Simulation summary

crystal, symmetry, case, method, result, experimental value
rhombohedral MgZnMnTi₃O₈, #160, -, r2SCAN, ρ 4.53 g/cm3; atomisation energy per atom 5.90 eV atom⁻¹; DOS at E_F 0.208 per eV per atom, -
orthorhombic ordered InAs₀.₂₅P₀.₇₅, #38, -, r²SCAN+rVV10, ρ 4.98 g/cm3; energy relative to competing phases 4 meV/atom; atomisation energy per atom 3.39 eV atom⁻¹, -
tetragonal CuInGe₂N₄, #82, -, r²SCAN+rVV10, ρ 6.57 g/cm3; energy relative to competing phases 44 meV/atom; atomisation energy per atom 4.39 eV atom⁻¹; DOS at E_F 0.01 per eV per atom, -
tetragonal CaCoTi₂O₆, #137, -, r²SCAN+U, ρ 4.58 g/cm3; energy relative to competing phases 14 meV/atom, -
monoclinic Cu₂MgZrO₄, #10, -, r2SCAN, ρ 5.04 g/cm3; energy relative to competing phases 68 meV/atom; atomisation energy per atom 5.59 eV atom⁻¹, -
tetragonal Mg₃Zr₄N₇, #139, -, r²SCAN+rVV10, ρ 5.58 g/cm3; energy relative to competing phases 25 meV/atom; atomisation energy per atom 6.20 eV atom⁻¹; DOS at E_F 0.10 per eV per atom, -
SrNi3Sb2As, P42/mmc, -, r2SCAN, ρ 6.32 g/cm3; energy relative to competing phases 169 meV/atom; atomisation energy per atom 3.78 eV atom⁻¹; DOS at E_F 0.54 per eV per atom, -
triclinic Lu₃CuO₆, #2, -, r²SCAN+U, ρ 9.32 g/cm3; energy relative to competing phases 34 meV/atom, -
cubic Laves phase LuCo2, Fd-3m, -, r2SCAN, ρ 11.01 g/cm3; energy relative to competing phases -18 meV/atom; atomisation energy per atom 4.75 eV atom⁻¹; DOS at E_F 1.13 per eV per atom, -
hexagonal Ta₃S₄, #187, non-spin-polarized, r2SCAN, ρ 9.35 g/cm3; atomisation energy per atom 6.01 eV atom⁻¹; DOS at E_F 0.18 per eV per atom, -
orthorhombic GeSeS, #59, -, rev-vdW-DF2, ρ 4.24 g/cm3; energy relative to competing phases 33 meV/atom, GeSeS (β): density = 3.6 g/cm³ (after shock compression)
cubic FeHfTe, #216, -, r2SCAN, ρ 11.03 g/cm3; energy relative to competing phases 282 meV/atom; atomisation energy per atom 4.77 eV atom⁻¹, -